Calculated properties

PbTe [P63/mmc], temperature: 600, bands: hse06, doping: 20 by Boltzmann transport in two models of scattering (r2SCAN's bands fitted to HSE06's, with spin-orbit coupling) => two-signed Seebeck coefficient at 600 K -1 μV K⁻¹
marcasite-type FeSe₂ [Pnnm], temperature: 600, doping: 21 by DFT-r2SCAN => two-signed Seebeck coefficient at 600 K 0 μV K⁻¹
rhombohedral Sb2Te3 [R-3m], temperature: 600, doping: 21 by DFT-r2SCAN => two-signed Seebeck coefficient at 600 K 0 μV K⁻¹
monoclinic NiHf₂S₄ [Cm], temperature: 600, doping: 21 by DFT-r2SCAN => two-signed Seebeck coefficient at 600 K 0 μV K⁻¹
monoclinic HgO₂ [C2/m] by DFT-r2SCAN => two-signed Seebeck coefficient at 600 K 0 μV K⁻¹, Nv*K* for electrons (n = 10²⁰ cm⁻³, T = 600 K) 1.8, Nv*K* for holes (p = 10²⁰ cm⁻³, T = 600 K) 2.3
CaNd3ON3 [P4/mmm], temperature: 600, doping: 20 by DFT-PBE => two-signed Seebeck coefficient at 600 K 0 μV K⁻¹, p-type power factor along the optimal axis relative to the polycrystalline average 1.41
tetragonal Ca₂RuH₄ [I4/mmm], temperature: 600, bands: hse06, doping: 21 by Boltzmann transport in two models of scattering (r2SCAN's bands fitted to HSE06's, with spin-orbit coupling) => two-signed Seebeck coefficient at 600 K -139 μV K⁻¹
trigonal CuScTe₂ [P3m1], temperature: 600, bands: hse06, doping: 20 by Boltzmann transport in two models of scattering (r2SCAN's bands fitted to HSE06's, with spin-orbit coupling) => two-signed Seebeck coefficient at 600 K 0 μV K⁻¹
rhombohedral As₂Te₂Se [R-3m], temperature: 600, doping: 20 by DFT-r2SCAN => two-signed Seebeck coefficient at 600 K 70 μV K⁻¹
hexagonal SrCuSb [P6₃/mmc], temperature: 600, bands: hse06, doping: 20 by Boltzmann transport in two models of scattering (r2SCAN's bands fitted to HSE06's, with spin-orbit coupling) => two-signed Seebeck coefficient at 600 K 0 μV K⁻¹